DFT results

At the rev-vdW-DF2 level, Al–acac bond cleavage (Al(acac)* → Al* + acac*) on the Ru(0001) facet (acac: acetylacetonate) (remark: this method puts whole depositions too far uphill) shows a reaction energy E_rxn, non-interacting separate adsorbates of 0.89 eV.
At the rev-vdW-DF2//r2SCAN+rVV10 level, the reaction MoO2Cl2 → MoO2Cl2* (between the inhibitors) at a full inhibitor layer of ethanol (bound by EtOH → C2H5O* + ½ H2; 5.9 per nm²) on bare Mo(110) (1.54 nm² cell) (remark: not checked against measurements; the inhibitors move aside, over an unknown barrier) shows a reaction energy with the products still adsorbed, referenced to the separated reactants of -2.69 eV.